First-principles data

Crystal; Space group; System; Method; Remark; Result
beta-Si₃N₄; -; oxygen at an interstitial site (Oᵢ), in its lowest form at each charge; DFT-r2SCAN; "a doubtful state; not checked against measurements"; "V_rel (q = -2, EF = VBM) 3.9 Å^3; relaxation volume of the defect with charge -2, electron chemical potential at the CBM -0.7 Å^3; slope of defect formation energy vs. (001) biaxial tensile strain, charge state -2, Fermi level at VBM -144 meV/%; strain sensitivity of the defect formation energy under [100] uniaxial tensile stress, signed minimum over orientations (q = -2, Fermi level at VBM) -143 meV/%; upper limit over orientations of the formation energy vs. tensile strain slope, uniaxial stress along [100], charge -2, Fermi energy at the valence band edge 64 meV/%"
3C-SiC; F-43m; Ru on Si's site, in its lowest form at each charge; DD-r²SCAN; not checked against measurements; "V_rel (q = +1, EF = VBM) 4.4 Å^3; relaxation volume of the defect with charge +1, electron chemical potential at the CBM 4.1 Å^3; min. slope of formation energy vs. (001) biaxial tensile strain across orientational variants of the defect, q = +1, EF = VBM -98 meV/%; biaxial strain coefficient of the defect formation energy ((001) plane, tensile positive), highest value over all orientations, charge state +1, Fermi energy at the valence-band edge -68 meV/%; strain sensitivity of the defect formation energy under [110] uniaxial tensile stress, signed minimum over orientations (q = +1, Fermi level at VBM) -52 meV/%; upper limit over orientations of the formation energy vs. tensile strain slope, uniaxial stress along [110], charge +1, Fermi energy at the valence band edge -36 meV/%"
baddeleyite-type HfO₂; -; fluorine at an interstitial site (Fᵢ), in its lowest form at each charge; DFT-HSE06; not checked against measurements; "V_rel (q = -1, EF = VBM) 3.0 Å^3; relaxation volume of the defect with charge -1, electron chemical potential at the CBM 2.9 Å^3; slope of defect formation energy vs. (001) biaxial tensile strain, charge state -1, Fermi level at VBM -28 meV/%; rate of change of formation energy with axial tensile strain, stress applied along [100] only, charge -1, electron chemical potential at the valence band maximum -19 meV/%"
c-Si; -; substitutional thallium atom (TlSi), in its lowest form at each charge; DFT-r2SCAN; -; "relaxation volume in charge state 0 12.5 Å^3; dE_f/dε for biaxial strain in the (001) plane, tension positive, q = 0 -96 meV/%; minimum ∂E_form/∂ε over orientations, uniaxial tension along [110] with lateral relaxation, charge state 0 -71 meV/%; highest slope of formation energy vs. tensile strain among defect orientations, uniaxial stress along [110], charge 0 -19 meV/%"
hexagonal GaN; -; vacant gallium site neighboring a substitutional arsenic impurity at the nitrogen site (VGa–AsN), in its lowest form at each charge; DFT-r2SCAN; not checked against measurements; "V_rel (q = -2, EF = VBM) 9.2 Å^3; relaxation volume of the defect with charge -2, electron chemical potential at the CBM -2.2 Å^3; slope of defect formation energy vs. (001) biaxial tensile strain, charge state -2, Fermi level at VBM -60 meV/%; strain sensitivity of the defect formation energy under [100] uniaxial tensile stress, signed minimum over orientations (q = -2, Fermi level at VBM) -79 meV/%; upper limit over orientations of the formation energy vs. tensile strain slope, uniaxial stress along [100], charge -2, Fermi energy at the valence band edge 9 meV/%"
bixbyite In₂O₃; -; substitutional gold impurity at the indium site (AuIn), in its lowest form at each charge; DFT-HSE06; not checked against measurements; "V_rel (q = +2, EF = VBM) -2.3 Å^3; relaxation volume of the defect with charge +2, electron chemical potential at the CBM 9.6 Å^3; slope of defect formation energy vs. (001) biaxial tensile strain, charge state +2, Fermi level at VBM 25 meV/%; strain sensitivity of the defect formation energy under [110] uniaxial tensile stress, signed minimum over orientations (q = +2, Fermi level at VBM) -7 meV/%; upper limit over orientations of the formation energy vs. tensile strain slope, uniaxial stress along [110], charge +2, Fermi energy at the valence band edge 24 meV/%"
α-quartz SiO₂; P3₂21, trigonal; substitutional arsenic impurity at the oxygen site (AsO), in its lowest form at each charge; DD-r²SCAN; not checked against measurements; relaxation volume in charge state 0 33.3 Å^3